{"formula": "MgBe2Te3", "sg": "Cmc21", "case": "start: r²SCAN, carriers: holes", "xc": "G₀W₀@r2SCAN, with spin-orbit coupling where it matters, at 300 K", "density-of-states mass of the holes by G0W0 [mₑ]": 0.56}